DFT (r2SCAN) gives Ba$_{2}$Pt$_{6}$ZnAs in C2/m an absorptive part ε$_{2}$ of the interband dielectric function averaged from 800 to 2500 nm of 22.
r2SCAN + SOC predicts that SrCu$_{3}$Hf$_{4}$O$_{12}$ in Im-3 has an orbital moment of Cu for a-axis magnetisation of 0.045 μ_B.
DFT (r2SCAN) gives La2CoSn4 in Amm2 a nearest-neighbour Co–Sn distance of 2.54 angstrom, a shortest Sn–Sn distance of 2.93 angstrom and a nearest-neighbour La–Sn distance of 3.35 angstrom.
DFT (r2SCAN) predicts that Ti$_{4}$C$_{2}$O in C2/m has a R at λ = 450 nm of 40 %, a R at λ = 550 nm of 46 %, a R at λ = 633 nm of 53 % and a R at λ = 650 nm of 53 %.
DFT (r2SCAN) gives Na$_{3}$Sm$_{2}$BiS$_{6}$ in C2/m a nearest-neighbour Sm–S distance of 2.81 angstrom, a nearest-neighbour Bi–S distance of 2.83 angstrom and a nearest-neighbour Na–S distance of 2.92 angstrom.
r2SCAN + SOC predicts that RbNaTa2O6 in P4/mmm has a valence-band spin splitting Δ$_{v}$ of 0.00 meV, a valence-band spin-splitting strength α$_{v}$ of 0.00 eV Å, a spin-orbit-induced spin splitting in the conduction band of 0.00 meV and a conduction band spin splitting parameter α$_{c}$ of 0.00 eV Å.
DFT (r2SCAN) gives ZrTi2Ni6 in P-1 an absorptive part ε$_{2}$ of the interband dielectric function averaged from 800 to 2500 nm of 25.
DFT (r2SCAN) predicts that Tl$_{2}$CuMnS$_{4}$ in Fddd has a ⟨V$_{Bader}$⟩(Tl) of 30.1 Å³, a ⟨V$_{Bader}$⟩(Cu) of 13.1 Å³, a ⟨V$_{Bader}$⟩(Mn) of 10.0 Å³ and a ⟨V$_{Bader}$⟩(S) of 27.7 Å³.